Simulation summary

At the RPBE//rev-vdW-DF2 level, SiH2I2 adsorbed on the mixed nickel/silicon-terminated (111) face of NiSi already covered with 8.6 CO species per square nanometer (1.16 nm² cell) (remark: the same calculation in rev-vdW-DF2 missed its lab check on clean surfaces; the surface itself rearranges; it may split as it lands) shows an E_ads (negative if bound) of 0.36 eV.
At the DFT (r2SCAN) level, antimony-site chlorine (Cl_Sb) in Al8SbAs7 in F-43m (an ordered alloy) shows a d_NN(Cl–Al) at q = +1 of 2.52 Å, a magnitude of the Cl displacement from its lattice site for defect charge +1 of 0.20 Å, a d_NN(Cl–Al) at q = 0 of 2.52 Å and a magnitude of the Cl displacement from its lattice site for defect charge 0 of 0.24 Å.
At the DFT (r2SCAN) level, an O atom (bonded to 2 Ga and 1 Zn; 2.50 Å from the defect) at interstitial H (charge -1; as H on metal; nearest metals Ga at 1.6 Å, Zn at 1.8 Å, Ga at 2.8 Å, Ga at 2.9 Å and In at 3.1 Å) in a-InGaZnO (In:Ga:Zn = 1:4:1) (remark: such values missed their lab check; a learned potential made the glass; usually not the lowest form at this charge; includes a lasting rearrangement of the glass) shows a C_Q (e²qQ/h) of ¹⁷O of 5.01 MHz and an electric-field-gradient (EFG) asymmetry η of 0.42.
At the LAK on r2SCAN geometries level, an In atom (bonded to 4 O; to 5 O without the defect; 2.41 Å from the defect) at an O vacancy with one H 2.2 Å away (charge -1; as H on metal; the missing O was bonded to 2 In and 1 Zn; the metals nearest to the vacant site are In at 1.6 Å, Zn at 1.7 Å, In at 2.4 Å, Ga at 3.3 Å and In at 3.5 Å) in a-InGaZnO (In:Ga:Zn = 3:1:1) (remark: such values missed their lab check, which had only other elements; a learned potential made the glass; it may ionize in a larger cell; metals trap two of the electrons, and in HSE06 such forms are almost never as stable as charge +1) shows a QCC C_Q for In-115 of 357 MHz.